{"compound": "tetragonal RaNd₂BeO₅", "space_group": "I4/mcm", "method": "r²SCAN", "elastic shear modulus [GPa]": 81, "elastic modulus (E) [GPa]": 205}
{"compound": "hexagonal VO", "space_group": "P6₃/mmc", "experimental value": "VO (Fm-3m): formation enthalpy -432 kJ/mol (298 K)", "method": "r²SCAN", "formation energy [eV/atom]": -2.22}
{"compound": "rhombohedral Sr₂HfZrN₄", "space_group": "R3̄m", "system": "temperature: 300", "method": "r²SCAN", "lattice contribution to the thermal conductivity at room temperature, maximized over direction (Boltzmann equation, r2SCAN functional) [W/mK]": 5.40, "r2SCAN-BTE orientationally averaged lattice thermal conductivity at room temperature in the isotopically pure limit [W/mK]": 4.89, "4-phonon to total scattering rate ratio for heat-carrying modes (phonon BTE, r2SCAN, 300 K) [%]": 19.8, "cutoff MFP giving half of the total lattice thermal conductivity at room temperature by the BTE with the r2SCAN meta-GGA [nm]": 6.2, "r2SCAN-BTE κ_l ∥ a at room temperature [W/mK]": 5.40, "phonon thermal conductivity along b at room temperature from r²SCAN Boltzmann transport calculations [W/mK]": 5.40}
{"compound": "RbAu", "space_group": "Fm-3m", "method": "HSE", "p-type Fermi surface complexity factor calculated with the HSE06 hybrid functional": 11.9, "HSE06 hole effective mass along the lightest direction [m_0]": 0.77, "maximum effective mass of holes over all directions with the HSE06 hybrid functional [m_0]": 0.77, "smallest HSE06 direct gap between the top two valence bands near the band edge [eV]": 1.26, "assured hole Fermi surface complexity factor (HSE06)": 11.9, "assured hole density-of-states effective mass (HSE06) [m_0]": 4.02}